Formula & System & Functional & Remark & Result \\
\hline
the reaction HBr* → Br* + H* on Mo(321) precovered with 7.2 Br per nm² & 1.11 nm² cell & optB88-vdW//rev-vdW-DF2 & the same calculation in rev-vdW-DF2 missed its lab check on clean surfaces' barriers; the saddle is mainly another motion than the bond's breaking & activation energy from the adsorbed reactant 0.15 eV; activation barrier for the back reaction starting from separately adsorbed products 2.23 eV \\
the reaction CoO(Me-amd)* → CoO* + Me-amd* on Co(0001) & Me-amd: N,N'-dimethylacetamidinate & rev-vdW-DF2 & this method missed its lab check; the saddle has no imaginary mode on a rigid slab & activation energy from the adsorbed reactant 0.74 eV \\
WO$_{2}$Cl$_{2}$(ads) → WOCl$_{2}$(ads) + O(ads) on WSi$_{2}$(112) (tetragonal, Si termination, I precoverage 5.6 nm⁻²) & A = 1.24 nm² & optB88-vdW//rev-vdW-DF2 & the same calculation in rev-vdW-DF2 missed its lab check on clean surfaces' barriers; the surface itself rearranges; the layer rearranges into a lower form than its reference; an adsorbed state may be short-lived; counts from the reactant's rearranged layer; the top may be too high, as its layer is in a higher form than the reactant's; may include a further rebuilding of the surface & activation energy from the adsorbed reactant 0.69 eV \\
cyclo[CH(SiCl$_{3}$)CHCHCHCH]* -> (Cp)* + SiCl$_{3}$* on Si-terminated Mo$_{5}$Si$_{3}$(110) & - & rev-vdW-DF2 & this method missed its lab check & activation energy from the adsorbed reactant 1.83 eV; TS energy vs. gas-phase reactant 0.14 eV \\
reaction Al(CH3CH(CH2)CH3)3* → Al(CH3CH(CH2)CH3)2* + CH3CH(CH2)CH3* on Al-terminated θ-CuAl2(001) precovered with 1.6 Me-amd per nm² & 1.83 nm² cell, Me-amd: N,N'-dimethylacetamidinate & RPBE//rev-vdW-DF2 & the reactant is unbound in this method, so this means little & activation energy from the adsorbed reactant 0.35 eV \\
dissociation of adsorbed SiH into adsorbed H and Si on the Co/Si-terminated CoSi$_{2}$(110) surface & - & optB88-vdW//rev-vdW-DF2 & the same calculation in rev-vdW-DF2 missed its lab check & activation energy from the adsorbed reactant 0.56 eV \\
reaction Hf(N(CH3)2)2(NH3)(Cp)* → Hf(N(CH3)2)(NH3)(Cp)* + N(CH3)2* on Hf/N-terminated HfN(100) & - & optB88-vdW//rev-vdW-DF2 & the same calculation in rev-vdW-DF2 missed its lab check; the barrier may be too low, as DFT didn't follow the whole path & activation energy from the adsorbed reactant 0.84 eV \\
the reaction Ru(EtCp)(dmpd)* → Ru(CH3C(CH2)CHC(CH2)CH2)(EtCp)* + H* on Ru(10-15) precovered with 11.8 H per nm² & 1.69 nm² cell, dmpd: 2,4-dimethylpentadienyl & rev-vdW-DF2 & this method missed its lab check on clean surfaces' barriers & activation energy from the adsorbed reactant 0.72 eV; TS energy vs. gas-phase reactant -2.08 eV \\